## B3 zinc oxide, [110], [001] shear strain component = +3.38%
DD-RSH-CAM results
optical constant k at λ = 589 nm: 0.000
index of refraction n for 193 nm light: 1.881
optical constant k at λ = 193 nm: 0.427
experiment: unstrained ZnO (wurtzite, P63mc): refractive index = 2.029 (one of two listed values)

## ordered BaZn0.5Mg0.5 (space group Imm2)
DFT-HSE06 results
calculated band gap: 0.0 eV

## intermetallic CeGa (space group Pm-3m)
PBEsol+D3(BJ) results
net magnetization: 0.3 μB/atom

## CsAlTe2 (space group Ama2)
DFT-PBEsol results
remark: doubtful
directionally averaged hole effective mass (harmonic mean): 1.005 mₑ

## In2HfSiO7 (space group Cm), +1.6% uniaxial strain along [001]
DFT-r2SCAN results
E_strained − E_unstrained: 1.072 meV atom⁻¹
uniaxial stress σ (positive in tension): 1.753 GPa

## Ag2CdGeTe3Se (space group Cm)
evGW0@r2SCAN results
calculated band gap: 0.4 eV

## CsLiCdSe2 (cesium lithium cadmium selenide) (space group P2/m)
DFT-HSE06 results
calculated band gap: 2.8 eV

## cubic BaMoO3
HSE12 results
D(E) averaged from about 0.2 eV below to about 0.2 eV above EF: 0.278 states/eV per atom
Hill-averaged shear modulus GH: 109.1 GPa
E_VRH: 278.7 GPa
elastic stiffness constant C11: 380.2 GPa
elastic stiffness constant C12: 122.8 GPa
elastic stiffness constant C44: 97.69 GPa
experiment: shear modulus = 94 GPa (cubic perovskite)

## Sc2MgGeO5 (space group P3m1)
r2SCAN+rVV10 results
density: 4.094 g/cm3
mean nearest-neighbor separation: 2.122 Å
unit-cell parameter a: 3.183 Å
c-axis lattice parameter: 12.34 Å
Mg-site bond length averaged over the 6 nearest neighbours: 2.162 Å

## MnPd5Si (manganese palladium silicide) (space group P4/mmm), +2.4% biaxial strain parallel to (001)
MACE-MPA-0 (machine-learned potential) results
V/N: 16 Å³ per atom

## Nb (space group Im-3m), -1% uniaxial strain along [001]
rev-vdW-DF2 results
calculated band gap: 0.0 eV
experiment: unstrained Nb (Im-3m): band gap = 0 eV (a metal, no gap)

## InAl2B2Sb4P (space group Imm2), same cell size and shape as InAl2B2Sb4As
vdW-DF-C09 results
calculated band gap: 0.5 eV